DFT results

formula  symmetry  system  functional  remark  defect formation energy with E$_F$ halfway between the VBM and CBM [eV]
BiScO$_4$  Cmmm, orthorhombic  O$_{\mathrm{i}}$, chemical potentials set by the host's decomposition products  r2SCAN with HSE06 band edges  -  1.77
antifluorite dimagnesium silicide  -  Al$_{\mathrm{Mg}}$, growth conditions giving the lowest defect formation energy  r2SCAN with HSE06 band edges  further charges may be stable  0.22
Ti$_2$FePtSb$_2$  I-42d, tetragonal  v$_{\mathrm{Fe}}$, growth conditions giving the lowest defect formation energy  r2SCAN with HSE06 band edges  -  1.26
Ag$_2$CdO$_4$  I4$_1$/a, tetragonal  Co$_{\mathrm{Cd}}$, chemical potentials set by the host's decomposition products  r2SCAN with HSE06 band edges  further charges may be stable  2.08
Cu$_2$MgSiSe$_2$S$_2$  Fmm2, orthorhombic  S$_{\mathrm{Se}}$, growth conditions giving the lowest defect formation energy  r2SCAN with HSE06 band edges  -  -0.03
Al$_4$SnO$_7$  Pmn2$_1$, orthorhombic  Sn$_{\mathrm{i}}$, growth conditions giving the lowest defect formation energy  r2SCAN with HSE06 band edges  further charges may be stable  2.61
SiS$_2$ (silicon(IV) sulfide)  P2$_1$/c, monoclinic  As$_{\mathrm{Si}}$, growth conditions giving the lowest defect formation energy  r2SCAN+rVV10 with HSE06 band edges  -  1.08
zinc-blende boron monoarsenide  -  Si$_{\mathrm{B}}$, growth conditions giving the lowest defect formation energy  r2SCAN with HSE06 band edges  further charges may be stable  1.83
GaAl$_2$P$_3$  Cc, monoclinic  P$_{\mathrm{i}}$, growth conditions giving the lowest defect formation energy  r2SCAN with HSE06 band edges  -  3.60
MoO$_3$ (molybdic anhydride)  P6$_3$/m, hexagonal  S$_{\mathrm{O}}$, Wyckoff position 6h (0.01, 0.28, 0.25), chemical potentials set by the host's decomposition phases  r2SCAN with HSE06 band edges  further charges may be stable  7.29
TlSbP$_2$S$_6$  P2$_1$, monoclinic  Se$_{\mathrm{S}}$, 2a (0.17, 0.41, 0.52), allowed μ$_i$ giving the lowest defect ΔH$_f$  r2SCAN+rVV10 with HSE06 band edges  further charges may be stable  -0.01
2H-molybdenum(IV) selenide  P6$_3$/mmc, hexagonal  v$_{\mathrm{Se}}$, growth conditions giving the lowest defect formation energy  r2SCAN+rVV10 with HSE06 band edges  -  1.85
CdSc2Se4  Fd-3m  Cd on Sc's site, in the growth that favours it most  r2SCAN+rVV10 with HSE06 band edges  -  0.72
PdSe (palladium monoselenide)  P4$_2$/mbc, tetragonal  O$_{\mathrm{Se}}$, 8g (0.4, 0.9, 0.25), in the defect's most favourable growth limit  r2SCAN with HSE06 band edges  -  0.85
BaNdGaO$_4$  P2$_1$2$_1$2$_1$, orthorhombic  F$_{\mathrm{O}}$, 4a (0.24, 0.45, 0.3), allowed μ$_i$ giving the lowest defect ΔH$_f$  r2SCAN with HSE06 band edges  further charges may be stable  0.17
AgZn$_3$InS$_5$  P1, triclinic  F$_{\mathrm{S}}$, 1a (0.39, 0.02, 0.99), allowed μ$_i$ giving the lowest defect ΔH$_f$  r2SCAN with HSE06 band edges  further charges may be stable  1.25